Relaxed structures from a DFT study of these cases:
- a 2-atom Ru cluster on fluorinated α-Al2O3(0001), with 15.3 bridging F per nm²
- a single Ru adatom on fluorinated α-Al2O3(0001), with 15.3 bridging F per nm²
- a 3-atom Ru cluster on fluorinated α-Al2O3(0001), with 15.3 bridging F per nm²
- a 4-atom Ru cluster on fluorinated α-Al2O3(0001), with 15.3 bridging F per nm²
- a 5-atom Ru cluster on fluorinated α-Al2O3(0001), with 15.3 bridging F per nm²
- a 6-atom Ru cluster on fluorinated α-Al2O3(0001), with 15.3 bridging F per nm²

They can include metastable forms and reference structures, such as a clean host or a free molecule. Learned potentials proposed many of the starting structures, and made any amorphous part.

A slab (Al42F42O42Ru, net moment 4 μB), relaxed in r2SCAN+rVV10 with the first 28 atoms held:
127
Lattice="12.5758 0 0 -6.2879 10.891 0 0 0 24.8" pbc="T T F"
F 10.911 0.64 2
F 1.388 1.123 2
F 3.873 1.349 2
F 6.419 2.195 2
F 9.472 2.679 2
F -0.618 2.905 2
F 1.928 3.751 2
F 4.981 4.235 2
F 7.466 4.461 2
F -2.564 5.307 2
F 0.489 5.791 2
F 2.975 6.017 2
F 5.521 6.863 2
F -4.002 7.347 2
F -1.516 7.573 2
F 1.03 8.419 2
F 4.082 8.903 2
F 6.568 9.129 2
F -3.462 9.975 2
F -0.409 10.458 2
F 2.077 10.684 2
Al 5.39 1.037 2.824
Al 0.899 2.593 2.824
Al 8.984 4.149 2.824
Al 4.492 5.705 2.824
Al 0.001 7.261 2.824
Al -4.49 8.817 2.824
Al 3.594 10.373 2.824
Al 2.695 0.519 3.152
Al 10.78 2.075 3.152
Al 6.289 3.631 3.152
Al 1.797 5.186 3.152
Al -2.694 6.742 3.152
Al 5.391 8.298 3.152
Al 0.899 9.854 3.152
O 4.28 0.076 4.066
O 6.778 0.556 4.066
O 9.605 0.924 4.066
O -0.211 1.632 4.066
O 2.287 2.112 4.066
O 5.113 2.48 4.066
O 7.873 3.188 4.066
O 10.371 3.668 4.066
O 0.622 4.035 4.066
O 3.381 4.744 4.066
O 5.88 5.224 4.066
O 8.707 5.591 4.066
O -1.11 6.3 4.066
O 1.388 6.779 4.065
O 4.215 7.147 4.066
O 6.975 7.856 4.066
O -3.103 8.335 4.066
O -0.276 8.703 4.066
O 2.483 9.412 4.066
O 4.981 9.892 4.066
O -4.768 10.259 4.066
Al 0.001 0 4.881
Al 8.085 1.556 4.88
Al 3.594 3.112 4.88
Al -0.897 4.668 4.882
Al 7.187 6.224 4.881
Al 2.696 7.779 4.881
Al -1.796 9.335 4.88
Al 5.391 1.037 5.425
Al 0.899 2.594 5.425
Al 8.984 4.149 5.425
Al 4.492 5.705 5.426
Al 0.001 7.26 5.425
Al -4.491 8.816 5.426
Al 3.594 10.372 5.426
O 8.361 0.113 6.242
O 11.189 0.482 6.242
O 1.112 0.961 6.241
O 3.87 1.669 6.242
O 6.697 2.038 6.242
O 9.198 2.517 6.241
O -0.621 3.225 6.242
O 2.206 3.594 6.242
O 4.705 4.073 6.242
O 7.464 4.781 6.241
O -2.285 5.15 6.242
O 0.214 5.629 6.241
O 2.972 6.336 6.242
O 5.799 6.706 6.241
O 8.299 7.185 6.242
O -1.519 7.892 6.241
O 1.308 8.261 6.241
O 3.807 8.74 6.242
O 6.565 9.448 6.242
O -3.183 9.818 6.242
O -0.684 10.296 6.242
Al 2.693 0.519 7.16
Al 10.781 2.075 7.164
Al 6.29 3.632 7.16
Al 1.797 5.187 7.164
Al -2.694 6.742 7.164
Al 5.391 8.298 7.163
Al 0.9 9.852 7.16
Al 0 0 7.477
Al 8.087 1.558 7.476
Al 3.591 3.112 7.476
Al -0.897 4.668 7.477
Al 7.187 6.224 7.477
Al 2.696 7.779 7.477
Al -1.795 9.332 7.476
F 7.055 0.402 8.31
F 9.6 1.242 8.31
F -0.484 1.469 8.31
F 2.565 1.956 8.31
F 5.11 2.797 8.309
F 7.601 3.027 8.308
F -1.926 3.513 8.31
F 0.618 4.354 8.31
F 3.108 4.581 8.31
F 6.157 5.068 8.309
F 8.701 5.909 8.31
F -1.383 6.137 8.31
F 1.666 6.625 8.31
F 4.211 7.465 8.31
F 6.701 7.692 8.31
F -2.825 8.18 8.31
F -0.28 9.021 8.309
F 2.21 9.249 8.309
F 5.259 9.736 8.31
F -4.771 10.577 8.309
F -2.28 10.805 8.309
Ru 5.347 1.019 11.002

A slab (Al42F42O42Ru, net moment 4 μB), relaxed in r2SCAN+rVV10 with the first 28 atoms held:
127
Lattice="12.5758 0 0 -6.2879 10.891 0 0 0 24.8" pbc="T T F"
F 10.911 0.64 2
F 1.388 1.123 2
F 3.873 1.349 2
F 6.419 2.195 2
F 9.472 2.679 2
F -0.618 2.905 2
F 1.928 3.751 2
F 4.981 4.235 2
F 7.466 4.461 2
F -2.564 5.307 2
F 0.489 5.791 2
F 2.975 6.017 2
F 5.521 6.863 2
F -4.002 7.347 2
F -1.516 7.573 2
F 1.03 8.419 2
F 4.082 8.903 2
F 6.568 9.129 2
F -3.462 9.975 2
F -0.409 10.458 2
F 2.077 10.684 2
Al 5.39 1.037 2.824
Al 0.899 2.593 2.824
Al 8.984 4.149 2.824
Al 4.492 5.705 2.824
Al 0.001 7.261 2.824
Al -4.49 8.817 2.824
Al 3.594 10.373 2.824
Al 2.696 0.519 3.151
Al 10.78 2.075 3.151
Al 6.289 3.63 3.151
Al 1.797 5.186 3.15
Al -2.694 6.742 3.151
Al 5.391 8.298 3.15
Al 0.899 9.854 3.151
O 4.28 0.076 4.065
O 6.778 0.556 4.064
O 9.604 0.924 4.064
O -0.211 1.632 4.065
O 2.287 2.112 4.065
O 5.113 2.479 4.065
O 7.873 3.188 4.065
O 10.371 3.668 4.064
O 0.621 4.035 4.065
O 3.382 4.744 4.065
O 5.88 5.224 4.065
O 8.706 5.591 4.065
O -1.109 6.299 4.064
O 1.389 6.78 4.064
O 4.215 7.147 4.065
O 6.975 7.855 4.064
O -3.103 8.336 4.064
O -0.277 8.703 4.065
O 2.484 9.411 4.065
O 4.982 9.892 4.065
O -4.768 10.259 4.065
Al 0.001 0 4.881
Al 8.085 1.556 4.881
Al 3.594 3.112 4.88
Al -0.898 4.668 4.881
Al 7.187 6.224 4.88
Al 2.695 7.78 4.88
Al -1.796 9.335 4.881
Al 5.39 1.037 5.424
Al 0.899 2.593 5.425
Al 8.983 4.149 5.425
Al 4.492 5.705 5.424
Al 0 7.261 5.424
Al -4.49 8.817 5.424
Al 3.594 10.373 5.425
O 8.362 0.113 6.241
O 11.189 0.482 6.241
O 1.112 0.962 6.242
O 3.87 1.669 6.241
O 6.697 2.037 6.241
O 9.197 2.517 6.241
O -0.621 3.225 6.241
O 2.206 3.594 6.242
O 4.705 4.073 6.241
O 7.463 4.781 6.242
O -2.286 5.15 6.241
O 0.213 5.629 6.24
O 2.972 6.336 6.241
O 5.799 6.706 6.241
O 8.298 7.185 6.241
O -1.519 7.892 6.241
O 1.307 8.262 6.241
O 3.807 8.74 6.242
O 6.566 9.449 6.24
O -3.184 9.818 6.241
O -0.684 10.296 6.241
Al 2.695 0.518 7.164
Al 10.78 2.075 7.163
Al 6.289 3.629 7.16
Al 1.795 5.187 7.16
Al -2.694 6.742 7.163
Al 5.392 8.3 7.16
Al 0.899 9.855 7.163
Al 0.001 0.001 7.476
Al 8.086 1.556 7.476
Al 3.595 3.11 7.475
Al -0.898 4.668 7.476
Al 7.188 6.225 7.475
Al 2.693 7.78 7.475
Al -1.796 9.335 7.476
F 7.056 0.401 8.309
F 9.6 1.242 8.309
F -0.485 1.469 8.31
F 2.564 1.957 8.309
F 5.11 2.797 8.308
F 7.598 3.025 8.309
F -1.927 3.512 8.31
F 0.618 4.354 8.308
F 3.109 4.582 8.309
F 6.156 5.069 8.309
F 8.702 5.91 8.309
F -1.383 6.136 8.309
F 1.665 6.624 8.308
F 4.211 7.465 8.309
F 6.702 7.694 8.308
F -2.825 8.18 8.309
F -0.281 9.022 8.309
F 2.21 9.248 8.309
F 5.259 9.736 8.308
F -4.772 10.578 8.31
F -2.282 10.804 8.309
Ru 4.492 5.707 11.03

A slab (Al42F42O42Ru, net moment 4 μB), relaxed in PBEsol with the first 28 atoms held:
127
Lattice="12.5758 0 0 -6.2879 10.891 0 0 0 24.8" pbc="T T F"
F 10.911 0.64 2
F 1.388 1.123 2
F 3.873 1.349 2
F 6.419 2.195 2
F 9.472 2.679 2
F -0.618 2.905 2
F 1.928 3.751 2
F 4.981 4.235 2
F 7.466 4.461 2
F -2.564 5.307 2
F 0.489 5.791 2
F 2.975 6.017 2
F 5.521 6.863 2
F -4.002 7.347 2
F -1.516 7.573 2
F 1.03 8.419 2
F 4.082 8.903 2
F 6.568 9.129 2
F -3.462 9.975 2
F -0.409 10.458 2
F 2.077 10.684 2
Al 5.39 1.037 2.824
Al 0.899 2.593 2.824
Al 8.984 4.149 2.824
Al 4.492 5.705 2.824
Al 0.001 7.261 2.824
Al -4.49 8.817 2.824
Al 3.594 10.373 2.824
Al 2.696 0.519 3.168
Al 10.78 2.075 3.168
Al 6.289 3.63 3.167
Al 1.797 5.186 3.167
Al -2.694 6.742 3.168
Al 5.391 8.298 3.167
Al 0.899 9.854 3.168
O 4.28 0.077 4.08
O 6.777 0.556 4.08
O 9.605 0.923 4.08
O -0.211 1.633 4.079
O 2.286 2.112 4.08
O 5.114 2.479 4.08
O 7.874 3.189 4.08
O 10.37 3.668 4.079
O 0.623 4.035 4.079
O 3.382 4.745 4.08
O 5.879 5.223 4.08
O 8.707 5.59 4.079
O -1.109 6.301 4.079
O 1.387 6.779 4.079
O 4.216 7.146 4.079
O 6.976 7.857 4.079
O -3.104 8.335 4.08
O -0.276 8.702 4.08
O 2.484 9.413 4.08
O 4.98 9.891 4.079
O -4.767 10.258 4.08
Al 0.001 0 4.904
Al 8.085 1.556 4.904
Al 3.594 3.112 4.904
Al -0.897 4.668 4.904
Al 7.187 6.224 4.904
Al 2.696 7.779 4.904
Al -1.796 9.335 4.904
Al 5.391 1.037 5.44
Al 0.899 2.594 5.439
Al 8.984 4.149 5.439
Al 4.492 5.705 5.439
Al 0.001 7.26 5.439
Al -4.491 8.817 5.439
Al 3.594 10.372 5.439
O 8.36 0.114 6.265
O 11.189 0.484 6.264
O 1.112 0.96 6.264
O 3.868 1.669 6.265
O 6.699 2.04 6.265
O 9.197 2.516 6.265
O -0.623 3.225 6.264
O 2.206 3.595 6.265
O 4.706 4.071 6.265
O 7.463 4.781 6.264
O -2.284 5.151 6.264
O 0.215 5.627 6.264
O 2.971 6.336 6.264
O 5.8 6.707 6.264
O 8.299 7.183 6.264
O -1.52 7.892 6.265
O 1.309 8.262 6.264
O 3.808 8.739 6.264
O 6.563 9.448 6.264
O -3.182 9.818 6.265
O -0.683 10.294 6.265
Al 2.693 0.519 7.189
Al 10.781 2.075 7.191
Al 6.29 3.632 7.189
Al 1.797 5.187 7.191
Al -2.694 6.742 7.191
Al 5.391 8.298 7.191
Al 0.9 9.852 7.189
Al 0 0 7.507
Al 8.086 1.558 7.508
Al 3.592 3.112 7.507
Al -0.897 4.668 7.507
Al 7.187 6.225 7.507
Al 2.696 7.779 7.507
Al -1.794 9.333 7.508
F 6.155 5.069 8.349
F 2.211 9.251 8.349
F -4.771 10.575 8.349
F 7.055 0.4 8.351
F 9.603 1.241 8.35
F -0.484 1.472 8.35
F 2.567 1.953 8.355
F 5.111 2.796 8.35
F 7.596 3.025 8.356
F -1.929 3.512 8.35
F 0.619 4.352 8.35
F 3.108 4.583 8.35
F 8.703 5.908 8.35
F -1.383 6.139 8.35
F 1.664 6.624 8.35
F 4.213 7.463 8.351
F 6.702 7.695 8.35
F -2.828 8.179 8.35
F -0.278 9.025 8.356
F 5.257 9.735 8.351
F -2.281 10.807 8.35
Ru 5.377 1.03 11.144

A slab (Al42F42O42Ru, net moment 4 μB), relaxed in rev-vdW-DF2 with the first 28 atoms held:
127
Lattice="12.5758 0 0 -6.2879 10.891 0 0 0 24.8" pbc="T T F"
F 10.911 0.64 2
F 1.388 1.123 2
F 3.873 1.349 2
F 6.419 2.195 2
F 9.472 2.679 2
F -0.618 2.905 2
F 1.928 3.751 2
F 4.981 4.235 2
F 7.466 4.461 2
F -2.564 5.307 2
F 0.489 5.791 2
F 2.975 6.017 2
F 5.521 6.863 2
F -4.002 7.347 2
F -1.516 7.573 2
F 1.03 8.419 2
F 4.082 8.903 2
F 6.568 9.129 2
F -3.462 9.975 2
F -0.409 10.458 2
F 2.077 10.684 2
Al 5.39 1.037 2.824
Al 0.899 2.593 2.824
Al 8.984 4.149 2.824
Al 4.492 5.705 2.824
Al 0.001 7.261 2.824
Al -4.49 8.817 2.824
Al 3.594 10.373 2.824
Al 2.696 0.519 3.176
Al 10.78 2.075 3.176
Al 6.289 3.631 3.176
Al 1.797 5.186 3.176
Al -2.694 6.742 3.176
Al 5.391 8.298 3.176
Al 0.899 9.854 3.176
O 4.279 0.076 4.09
O 6.778 0.555 4.09
O 9.605 0.924 4.09
O -0.212 1.632 4.09
O 2.287 2.112 4.09
O 5.114 2.48 4.09
O 7.873 3.188 4.09
O 10.371 3.668 4.09
O 0.622 4.036 4.09
O 3.381 4.744 4.09
O 5.88 5.223 4.09
O 8.707 5.592 4.09
O -1.11 6.3 4.09
O 1.389 6.779 4.09
O 4.215 7.148 4.09
O 6.974 7.856 4.09
O -3.103 8.335 4.09
O -0.276 8.704 4.09
O 2.483 9.412 4.09
O 4.982 9.891 4.09
O -4.767 10.259 4.09
Al 0.001 0 4.918
Al 8.085 1.556 4.917
Al 3.594 3.112 4.917
Al -0.897 4.668 4.918
Al 7.187 6.224 4.918
Al 2.696 7.779 4.918
Al -1.796 9.335 4.917
Al 5.391 1.037 5.458
Al 0.899 2.594 5.457
Al 8.984 4.149 5.457
Al 4.492 5.705 5.457
Al 0.001 7.26 5.457
Al -4.491 8.816 5.457
Al 3.594 10.372 5.457
O 8.36 0.112 6.286
O 11.189 0.485 6.286
O 1.114 0.96 6.285
O 3.868 1.668 6.286
O 6.698 2.041 6.286
O 9.2 2.516 6.285
O -0.623 3.224 6.285
O 2.206 3.596 6.286
O 4.707 4.071 6.286
O 7.462 4.78 6.285
O -2.285 5.153 6.286
O 0.216 5.627 6.286
O 2.97 6.335 6.286
O 5.799 6.708 6.286
O 8.301 7.183 6.286
O -1.521 7.891 6.287
O 1.307 8.264 6.286
O 3.809 8.739 6.286
O 6.563 9.447 6.286
O -3.184 9.82 6.285
O -0.682 10.295 6.287
Al 2.693 0.519 7.212
Al 10.782 2.075 7.216
Al 6.29 3.632 7.214
Al 1.797 5.187 7.217
Al -2.694 6.741 7.216
Al 5.39 8.298 7.216
Al 0.9 9.853 7.214
Al 0 0 7.537
Al 8.088 1.558 7.535
Al 3.591 3.112 7.536
Al -0.897 4.668 7.537
Al 7.187 6.224 7.538
Al 2.696 7.779 7.538
Al -1.796 9.333 7.536
F 7.045 0.406 8.38
F 9.605 1.228 8.379
F -0.473 1.48 8.379
F 2.552 1.959 8.381
F 5.112 2.782 8.378
F 7.609 3.034 8.381
F -1.941 3.517 8.379
F 0.621 4.339 8.379
F 3.119 4.592 8.379
F 6.143 5.072 8.378
F 8.705 5.894 8.379
F -1.372 6.147 8.379
F 1.651 6.629 8.379
F 4.214 7.451 8.38
F 6.712 7.703 8.38
F -2.84 8.184 8.379
F -0.278 9.014 8.385
F 2.221 9.259 8.379
F 5.245 9.74 8.38
F -4.769 10.562 8.378
F -2.272 10.814 8.378
Ru 5.371 1.034 11.15

A slab (Al42F42O42Ru2, net moment 4 μB), relaxed in r2SCAN+rVV10 with the first 28 atoms held:
128
Lattice="12.5758 0 0 -6.2879 10.891 0 0 0 24.8" pbc="T T F"
F 10.911 0.64 2
F 1.388 1.123 2
F 3.873 1.349 2
F 6.419 2.195 2
F 9.472 2.679 2
F -0.618 2.905 2
F 1.928 3.751 2
F 4.981 4.235 2
F 7.466 4.461 2
F -2.564 5.307 2
F 0.489 5.791 2
F 2.975 6.017 2
F 5.521 6.863 2
F -4.002 7.347 2
F -1.516 7.573 2
F 1.03 8.419 2
F 4.082 8.903 2
F 6.568 9.129 2
F -3.462 9.975 2
F -0.409 10.458 2
F 2.077 10.684 2
Al 5.39 1.037 2.824
Al 0.899 2.593 2.824
Al 8.984 4.149 2.824
Al 4.492 5.705 2.824
Al 0.001 7.261 2.824
Al -4.49 8.817 2.824
Al 3.594 10.373 2.824
Al 2.696 0.519 3.149
Al 10.78 2.075 3.149
Al 6.289 3.63 3.149
Al 1.797 5.186 3.149
Al -2.694 6.742 3.149
Al 5.391 8.298 3.149
Al 0.899 9.854 3.149
O 4.28 0.076 4.065
O 6.778 0.556 4.065
O 9.605 0.924 4.065
O -0.211 1.632 4.064
O 2.287 2.112 4.066
O 5.113 2.479 4.065
O 7.874 3.188 4.065
O 10.371 3.668 4.065
O 0.622 4.035 4.065
O 3.382 4.744 4.065
O 5.88 5.224 4.065
O 8.707 5.591 4.065
O -1.11 6.3 4.065
O 1.388 6.78 4.064
O 4.216 7.147 4.064
O 6.975 7.855 4.065
O -3.103 8.336 4.065
O -0.276 8.703 4.065
O 2.484 9.412 4.065
O 4.981 9.892 4.065
O -4.768 10.258 4.065
Al 0.001 0 4.878
Al 8.085 1.556 4.88
Al 3.594 3.113 4.883
Al -0.898 4.668 4.88
Al 7.187 6.222 4.88
Al 2.696 7.78 4.879
Al -1.795 9.335 4.88
Al 5.39 1.038 5.425
Al 0.9 2.594 5.425
Al 8.984 4.149 5.425
Al 4.492 5.705 5.425
Al 0.001 7.262 5.424
Al -4.491 8.815 5.423
Al 3.594 10.373 5.424
O 8.362 0.113 6.241
O 11.189 0.483 6.241
O 1.111 0.959 6.239
O 3.871 1.669 6.242
O 6.699 2.038 6.24
O 9.198 2.517 6.241
O -0.62 3.224 6.241
O 2.207 3.594 6.242
O 4.707 4.072 6.24
O 7.463 4.781 6.24
O -2.285 5.149 6.241
O 0.213 5.63 6.239
O 2.971 6.34 6.237
O 5.799 6.705 6.241
O 8.298 7.184 6.242
O -1.519 7.893 6.241
O 1.307 8.264 6.24
O 3.808 8.741 6.241
O 6.565 9.447 6.241
O -3.184 9.816 6.24
O -0.685 10.297 6.241
Al 2.696 0.515 7.156
Al 10.781 2.075 7.164
Al 6.29 3.63 7.163
Al 1.796 5.189 7.159
Al -2.693 6.742 7.164
Al 5.39 8.297 7.164
Al 0.899 9.855 7.164
Al 8.086 1.556 7.475
Al 3.596 3.114 7.482
Al -0.895 4.668 7.476
Al 7.188 6.223 7.474
Al 2.694 7.781 7.473
Al -1.795 9.335 7.476
Al -6.288 10.89 7.472
F 7.056 0.402 8.31
F 9.601 1.242 8.311
F -0.482 1.466 8.313
F 2.552 1.953 8.3
F 5.113 2.795 8.307
F 7.602 3.026 8.309
F -1.923 3.512 8.312
F 0.622 4.353 8.305
F 3.122 4.603 8.293
F 6.158 5.069 8.312
F 8.701 5.91 8.311
F -1.382 6.137 8.31
F 1.665 6.627 8.308
F 4.209 7.465 8.312
F 6.701 7.691 8.312
F -2.825 8.181 8.311
F -0.281 9.022 8.311
F 2.211 9.249 8.31
F 5.261 9.736 8.312
F -4.774 10.58 8.314
F -2.285 10.804 8.31
Ru 2.084 2.368 11.259
Ru 3.26 4.084 11.457

A slab (Al42F42O42Ru2, net moment 4 μB), relaxed in r2SCAN+rVV10 with the first 28 atoms held:
128
Lattice="12.5758 0 0 -6.2879 10.891 0 0 0 24.8" pbc="T T F"
F 10.911 0.64 2
F 1.388 1.123 2
F 3.873 1.349 2
F 6.419 2.195 2
F 9.472 2.679 2
F -0.618 2.905 2
F 1.928 3.751 2
F 4.981 4.235 2
F 7.466 4.461 2
F -2.564 5.307 2
F 0.489 5.791 2
F 2.975 6.017 2
F 5.521 6.863 2
F -4.002 7.347 2
F -1.516 7.573 2
F 1.03 8.419 2
F 4.082 8.903 2
F 6.568 9.129 2
F -3.462 9.975 2
F -0.409 10.458 2
F 2.077 10.684 2
Al 5.39 1.037 2.824
Al 0.899 2.593 2.824
Al 8.984 4.149 2.824
Al 4.492 5.705 2.824
Al 0.001 7.261 2.824
Al -4.49 8.817 2.824
Al 3.594 10.373 2.824
Al 2.695 0.519 3.151
Al 10.78 2.075 3.151
Al 6.289 3.63 3.151
Al 1.797 5.186 3.151
Al -2.694 6.742 3.151
Al 5.391 8.299 3.151
Al 0.899 9.854 3.151
O 4.281 0.076 4.065
O 6.779 0.557 4.065
O 9.604 0.924 4.065
O -0.211 1.632 4.065
O 2.287 2.112 4.065
O 5.113 2.479 4.065
O 7.873 3.188 4.065
O 10.371 3.669 4.064
O 0.622 4.036 4.064
O 3.382 4.743 4.065
O 5.88 5.224 4.065
O 8.706 5.592 4.064
O -1.109 6.3 4.064
O 1.389 6.78 4.065
O 4.215 7.147 4.064
O 6.975 7.855 4.065
O -3.103 8.336 4.064
O -0.277 8.703 4.065
O 2.484 9.412 4.065
O 4.982 9.892 4.066
O -4.768 10.259 4.066
Al 0.001 0 4.885
Al 8.085 1.557 4.881
Al 3.594 3.111 4.88
Al -0.898 4.668 4.88
Al 7.187 6.224 4.88
Al 2.696 7.78 4.878
Al -1.796 9.335 4.881
Al 5.392 1.037 5.424
Al 0.898 2.593 5.425
Al 8.983 4.151 5.424
Al 4.492 5.703 5.423
Al 0.001 7.261 5.424
Al -4.491 8.817 5.425
Al 3.595 10.373 5.425
O 8.363 0.113 6.242
O 11.19 0.483 6.242
O 1.113 0.961 6.241
O 3.871 1.669 6.241
O 6.698 2.038 6.242
O 9.196 2.518 6.24
O -0.622 3.228 6.237
O 2.206 3.594 6.242
O 4.705 4.072 6.242
O 7.463 4.781 6.242
O -2.286 5.152 6.241
O 0.215 5.63 6.242
O 2.973 6.335 6.242
O 5.798 6.704 6.24
O 8.297 7.186 6.242
O -1.519 7.893 6.241
O 1.308 8.262 6.241
O 3.806 8.738 6.238
O 6.565 9.449 6.243
O -3.181 9.817 6.239
O -0.683 10.297 6.241
Al 2.697 0.518 7.158
Al 10.779 2.078 7.159
Al 6.289 3.63 7.163
Al 1.797 5.186 7.162
Al -2.695 6.744 7.163
Al 5.39 8.295 7.154
Al 0.9 9.855 7.163
Al 0.002 0.002 7.485
Al 8.087 1.556 7.477
Al 3.594 3.112 7.474
Al -0.899 4.669 7.474
Al 7.187 6.224 7.476
Al 2.694 7.778 7.472
Al -1.795 9.336 7.476
F 7.058 0.4 8.311
F 9.604 1.244 8.308
F -0.473 1.491 8.293
F 2.566 1.956 8.312
F 5.108 2.798 8.31
F 7.6 3.025 8.31
F -1.931 3.516 8.306
F 0.616 4.354 8.311
F 3.107 4.579 8.312
F 6.157 5.069 8.31
F 8.702 5.912 8.31
F -1.383 6.138 8.31
F 1.668 6.623 8.311
F 4.209 7.465 8.31
F 6.696 7.693 8.308
F -2.825 8.182 8.309
F -0.279 9.022 8.31
F 2.212 9.246 8.312
F 5.241 9.733 8.298
F -4.763 10.569 8.3
F -2.279 10.806 8.307
Ru 0.303 0.736 11.422
Ru 5.234 10.038 11.353

A slab (Al42F42O42Ru2, net moment 4 μB), relaxed in r2SCAN+rVV10 with the first 28 atoms held:
128
Lattice="12.5758 0 0 -6.2879 10.891 0 0 0 24.8" pbc="T T F"
F 10.911 0.64 2
F 1.388 1.123 2
F 3.873 1.349 2
F 6.419 2.195 2
F 9.472 2.679 2
F -0.618 2.905 2
F 1.928 3.751 2
F 4.981 4.235 2
F 7.466 4.461 2
F -2.564 5.307 2
F 0.489 5.791 2
F 2.975 6.017 2
F 5.521 6.863 2
F -4.002 7.347 2
F -1.516 7.573 2
F 1.03 8.419 2
F 4.082 8.903 2
F 6.568 9.129 2
F -3.462 9.975 2
F -0.409 10.458 2
F 2.077 10.684 2
Al 5.39 1.037 2.824
Al 0.899 2.593 2.824
Al 8.984 4.149 2.824
Al 4.492 5.705 2.824
Al 0.001 7.261 2.824
Al -4.49 8.817 2.824
Al 3.594 10.373 2.824
Al 2.695 0.518 3.151
Al 10.78 2.074 3.151
Al 6.289 3.63 3.151
Al 1.797 5.186 3.15
Al -2.694 6.742 3.151
Al 5.391 8.299 3.151
Al 0.899 9.854 3.151
O 4.281 0.076 4.065
O 6.778 0.557 4.065
O 9.604 0.924 4.065
O -0.211 1.632 4.065
O 2.287 2.112 4.065
O 5.113 2.479 4.065
O 7.873 3.188 4.065
O 10.371 3.669 4.064
O 0.622 4.036 4.064
O 3.382 4.743 4.065
O 5.88 5.224 4.065
O 8.706 5.591 4.065
O -1.109 6.3 4.065
O 1.388 6.78 4.065
O 4.215 7.147 4.064
O 6.975 7.855 4.065
O -3.103 8.335 4.064
O -0.277 8.703 4.065
O 2.484 9.411 4.065
O 4.982 9.892 4.066
O -4.768 10.259 4.065
Al 0.001 0 4.885
Al 8.085 1.556 4.881
Al 3.594 3.111 4.88
Al -0.897 4.668 4.88
Al 7.187 6.224 4.88
Al 2.696 7.78 4.879
Al -1.796 9.335 4.881
Al 5.391 1.037 5.424
Al 0.898 2.593 5.424
Al 8.983 4.15 5.424
Al 4.492 5.704 5.424
Al 0.001 7.261 5.424
Al -4.491 8.817 5.425
Al 3.595 10.373 5.425
O 8.363 0.113 6.242
O 11.189 0.482 6.243
O 1.113 0.961 6.241
O 3.871 1.669 6.241
O 6.697 2.038 6.242
O 9.196 2.518 6.24
O -0.622 3.228 6.237
O 2.205 3.593 6.242
O 4.705 4.072 6.242
O 7.463 4.781 6.241
O -2.286 5.152 6.24
O 0.214 5.629 6.242
O 2.972 6.335 6.242
O 5.798 6.704 6.24
O 8.298 7.185 6.242
O -1.519 7.892 6.241
O 1.308 8.261 6.241
O 3.806 8.738 6.239
O 6.565 9.448 6.242
O -3.181 9.817 6.238
O -0.683 10.296 6.241
Al 2.698 0.517 7.158
Al 10.778 2.078 7.158
Al 6.29 3.63 7.163
Al 1.796 5.186 7.162
Al -2.694 6.744 7.164
Al 5.39 8.295 7.157
Al 0.9 9.854 7.163
Al 0.002 0 7.485
Al 8.087 1.556 7.477
Al 3.594 3.111 7.474
Al -0.899 4.669 7.474
Al 7.187 6.224 7.476
Al 2.694 7.778 7.473
Al -1.795 9.335 7.476
F 7.059 0.4 8.311
F 9.605 1.243 8.307
F -0.473 1.49 8.294
F 2.565 1.956 8.313
F 5.108 2.798 8.311
F 7.599 3.024 8.31
F -1.929 3.515 8.307
F 0.616 4.353 8.311
F 3.106 4.578 8.312
F 6.158 5.069 8.31
F 8.701 5.912 8.311
F -1.383 6.137 8.31
F 1.668 6.623 8.311
F 4.209 7.464 8.31
F 6.697 7.692 8.309
F -2.824 8.181 8.309
F -0.28 9.022 8.31
F 2.211 9.246 8.311
F 5.244 9.733 8.299
F -4.762 10.57 8.3
F -2.278 10.807 8.307
Ru 0.358 0.919 11.323
Ru 5.406 10.135 11.481
